First-principles data

PBEsol on r2SCAN geometries gives Nb on Ru's site in amorphous Ru50Ta50 (mean over sites) (remark: not checked against measurements; a learned potential made the glass; only 1 site gave a value; sites were chosen for an easy hop of the host's atom) an E_b(solute–V_Ru), neighbouring pair, positive for attraction of 0.01 eV.